| crystal | case | theory | remark | result |
|---|---|---|---|---|
| reaction CH3C(CH2)CH2* → tmm* + H* on Hf/N-terminated HfN(100) | tmm: trimethylenemethane | harmonic transition-state theory on rev-vdW-DF2 | this method missed its lab check on barriers | log10 of the forward rate constant in s⁻¹ (200 °C) 0.8; log10 of the forward rate constant in s⁻¹ (300 °C) 2.9; log10 of the forward rate constant in s⁻¹ (400 °C) 4.4; log10 of the backward rate constant in s⁻¹ (300 °C, per site at unit coverages) 1.0 |
| step ZrF4* + AlH3* → AlH3F* + ZrF3* on ZrAl3(110) (D0_23 structure, Al-terminated) | - | harmonic transition-state theory on optB88-vdW//rev-vdW-DF2 | the same calculation in rev-vdW-DF2 missed its lab check on barriers | log10 of the forward rate constant in s⁻¹ (200 °C, per site at unit coverages) -0.3; log10 of the forward rate constant in s⁻¹ (300 °C, per site at unit coverages) 2.1; log10 of the forward rate constant in s⁻¹ (400 °C, per site at unit coverages) 3.8; log10 of the backward rate constant in s⁻¹ (300 °C, per site at unit coverages) 9.8 |